First-principles data

Crystal  Symmetry  System  Theory  Remark  Highest zone-center phonon frequency [cm-1]
IrNi  Pm-3m  cell parameters taken from IrAl  HSE12  doubtful; without LO-TO splitting  220